Computed values

Crystal & Symmetry & Case & Functional & Calculated energy band gap [eV] & experimental value \\
\hline
KLaTi2O6 & I-42m & (100) facet, film thickness 10.9 Å & r2SCAN+rVV10 & 2.80 & - \\
Cs4CdAsP & R3m & (11-20) facet, film thickness 15.5 Å & HSE06@PBE & 0.96 & - \\
thenardite (Na2SO4) & Fddd & (010) facet, film thickness 7.3 Å & DFT (LDA) & 4.23 & - \\
ordered Si0.5Ge0.5 & Imm2 & (010) facet, 19.4 Å slab, dangling bonds saturated with H & hybrid DFT (HSE06) & 0.98 & Si0.5Ge0.5 (alloy, amorphous): optical gap = 1.45 eV (film, hydrogenated a-Si,Ge:H, about 50 at.% Ge, glow discharge, Tauc plot) \\
B1 PbS & - & (110) facet, film thickness 8.5 Å & hybrid DFT (HSE06) & 2.10 & bulk PbS (Fm-3m): band gap = 0.41 eV (bulk) \\
In4ScAlAs2N4 & P3m1 & - & hybrid DFT (HSE06) & 0.00 & - \\
SnGeSb4Te8 & P2/m & 2D sheet, 1-layer slab & rev-vdW-DF2 & 0.56 & - \\
Ga3P2As & P3m1 & (11-20) facet, film thickness 3.9 Å & DFT-PBEsol & 1.82 & - \\